aqueous [Cr(C2H7O7P2)(H2O)5]²⁺, octahedral, quartet, ligand bound by 1 phosphoryl O, protonated at alcohol O and phosphoryl O ×3; ligand, in any protonation state: 1-hydroxyethane-1,1-diphosphonate / ωB97M-V/SMD//B3LYP-D4 with no outer waters / WBO(Cr–O, ligand phosphoryl) 0.48 / Cr–Ow Wiberg bond index (min) 0.32 / highest WBI among the Cr–H2O bonds 0.39
Si(CH3)2-O Si-O bond of the ring Si(CH3)2O(SiH2O) (a low-k organosilicate cluster model) cleaved by OH⁻ in water, 3 further explicit waters, etchant at 1 mol/L, direct path with no adduct / ωB97M-V/SMD//B3LYP-D4 (remark: this method missed its lab check) / gas-phase electronic term ΔE‡_gas of the Gibbs energy of activation at 25 °C -50.0 kJ/mol / continuum solvation component of the Gibbs free energy barrier at 25 °C 27.3 kJ/mol / ZPE correction to the activation free energy at 25 °C 7.7 kJ/mol / thermal enthalpy contribution to the Gibbs free energy of activation at 25 °C 0.1 kJ/mol / entropic contribution (−TΔS‡) to the Gibbs free energy of activation at 25 °C 51.8 kJ/mol
hydroxylated m-HfO2(001) at a bridging OH coverage of 7.6 nm⁻², surface O atom (bonded to H and 2 Hf, and to Zn of the adsorbate; 0.2 Å above the adsorbate-free surface's top heavy atom) beside the adsorbed product of the step O-H* + ZnEt2 → O-ZnEt* + C2H6, coverage 0.95 per nm² / r2SCAN ΔSCF on r2SCAN+rVV10 geometries (remark: its lab check passed, but had no case like this; the product may have lower forms) / O 1s binding energy (referenced to the vacuum level of the adsorbate-free surface, calibrated to one measured line) 536.97 eV / O 1s chemical shift referenced to the substrate's own O 1s line 1.67 eV / initial-state contribution to the O 1s core-level shift relative to the substrate peak 0.68 eV / O 1s final-state shift vs. the substrate line 0.99 eV
Rh atom inserted into amorphous Al2SiO5, Fermi level at mid-gap / r2SCAN+rVV10 on r2SCAN geometries (remark: not checked against measurements; a learned potential made the glass) / preferred charge state 1 e
aqueous cleavage of the Si-Si bond of SiF3-SiH2BH3⁻ (a cluster model of boron-doped silicon) by HF2⁻, 3 further explicit waters, etchant at 1 mol/L / DLPNO-CCSD(T)/CBS//B3LYP-D4 plus ωB97M-V/SMD solvation (remark: this method missed its lab check; continuum solvation is poor at so high a charge) / G(reactant complex) − G(separated reactants) at 25 °C 35.6 kJ/mol / G(product complex) − G(separated reactants) at 25 °C -130.2 kJ/mol
c-BN, Mn substitutional on B (Mn_B), net spin 2 μB at charge +2 and 1 μB at charge +1 / DD-r2SCAN (remark: such barriers missed their lab check, and real ones can be far lower) / hole capture barrier Eb (classical, CCD, initial charge state q = +1) 0.15 eV / hole capture barrier from Marcus theory (initial charge state +1) 0.12 eV
β-Si3N4(0001) with surface Si-H and NH densities of 6.0 and 6.0 nm⁻², etch step (*N)2(*NH)SiH + HCl(g) → (*N)(*NH)SiHCl + *NH (HCl breaking the Si-N back bond (to *N)), 1.50 nm² cell / r2SCAN+rVV10 (remark: not checked against measurements) / pre-reaction adsorption energy (negative = favorable) -0.35 eV / reaction energy ΔEr (product relative to isolated reactants) 0.82 eV / E(product) − E(separated reactants) at the best site found 0.02 eV
non-crystalline In-Zn oxide of metal composition In:Zn = 2:1, O atom (neighbours Zn at 1.90 Å (which has 4 O), In at 2.07 Å (4 O), In at 2.10 Å (6 O); 3.11 Å from the defect) at an O vacancy holding two H (charge 0; as two H on metals; the missing O was bonded to 3 In and 1 Zn; nearest metals In at 2.0 Å, In at 2.1 Å, In at 2.4 Å, Zn at 2.7 Å and In at 3.3 Å) / r2SCAN ΔSCF (remark: not checked against measurements; a learned potential made the glass) / ΔBE(O 1s) relative to the O mean in the defect-free film -0.30 eV
reaction Ir(C2H4)2(acac)(g) + 1.528 B2H6(g) → Ir(s) + 1/2 Hacac(g) + 11/6 CH3CHCH2(g) + CO(g) + 55/18 BH3(g), Hacac: acetylacetone (enol), acac: acetylacetonate / ωB97M-V with measured sublimation enthalpies (remark: this method missed its lab check) / reaction enthalpy at 298 K 2.27 eV
gas-phase protolysis Ni(CH2CHCH2)Cp + HBr → NiCpBr + CH3CHCH2 / transition-state theory with Eckart tunneling on r2SCAN-D4//ωB97X-D3(BJ) (remark: the same calculation in ωB97M-V missed its lab check on rates; needs a change of spin, so may be far slower; another path, which needs no crossing of spins, may set the rate) / log10 of the high-pressure rate constant k∞ (cm³ molecule⁻¹ s⁻¹) on the triplet potential energy surface at T = 100 °C -23.3 / log10 of the high-pressure rate constant k∞ (cm³ molecule⁻¹ s⁻¹) on the triplet potential energy surface at T = 200 °C -20.8 / log10 of the high-pressure rate constant k∞ (cm³ molecule⁻¹ s⁻¹) on the triplet potential energy surface at T = 300 °C -19.2 / log10 of the high-pressure rate constant k∞ (cm³ molecule⁻¹ s⁻¹) on the triplet potential energy surface at T = 400 °C -18.0
non-crystalline In-Ga oxide of metal composition In:Ga = 1:5, O atom (bonded to 1 In and 2 Ga at 1.82 to 2.14 Å) (the higher in coupling of 2 such), defect-free, quenched sample 4 / LAK on r2SCAN geometries (remark: such values missed their lab check; a learned potential made the glass) / oxygen-17 quadrupolar coupling C_Q 5.87 MHz
Si(100)-(2×1):F with one F per dimer Si atom, recoil ejection of SiF from the surface, kick 50° from the outward normal at a random open azimuth to the group SiF as a whole, which has 3 Si-Si bonds to the surface and whose Si lies 1.51 Å below the highest atom, 1.18 nm² cell at 0 K / HSE06 on r2SCAN geometries (remark: the same calculation in r2SCAN missed its lab check on differences between elements' cohesive energies) / unrelaxed removal energy of neutral SiF (all atoms fixed) 6.29 eV
the gas-phase reaction Hf(OMe)3(OEt) → Hf(OMe)3 + OEt / a collision-limit estimate on r2SCAN-D4//PBE0-D3(BJ) (remark: not checked against measurements) / log10 of the upper limit to the high-pressure-limit rate constant (s⁻¹) at 200 °C -30.7 / log10 of the upper limit to the high-pressure-limit rate constant (s⁻¹) at 300 °C -21.8 / log10 of the upper limit to the high-pressure-limit rate constant (s⁻¹) at 400 °C -15.5
H-covered GaP(001)-2×2, reaction Mg(C5H5)2(g) + H* → MgC5H5* + C5H6(g) (exchange with a surface group; the molecule's C atom bonds to the surface group's H atom, and the rest of the molecule stays on the surface) at a surface P atom, one H on each dimer, 1.18 nm² cell / transition-state theory on ωB97M-V//r2SCAN+rVV10 (remark: not checked against measurements) / base-10 logarithm of the rate constant (s⁻¹) at 400 °C, with the adsorbed state as the initial state 5.2 / base-10 logarithm of the rate constant (s⁻¹) at 550 °C, with the adsorbed state as the initial state 6.6 / base-10 logarithm of the rate constant (s⁻¹) at 700 °C, with the adsorbed state as the initial state 7.6
amorphous In-Ga-Zn oxide (In:Ga:Zn = 1:4:1), O atom (bonded to 3 Ga at 1.85 to 2.06 Å), defect-free, quenched sample 7 / r2SCAN with semicore states (remark: such values missed their lab check; a learned potential made the glass) / oxygen-17 quadrupolar coupling C_Q 5.11 MHz
wurtzite AlN(0001) sandwiched between short-circuited Ru(0001) electrodes, 8 cation planes thick, hcp Ru strained to fit the film, abrupt single-domain model, with 1 N added for each outermost cation at its top interface / PBEsol on r2SCAN+rVV10 geometries (remark: not checked against measurements) / shift in the average of the top and bottom electron barriers on switching the polarization from down to up -0.08 eV / excess energy of the P↑ state over the P↓ state -2.98 J/m^2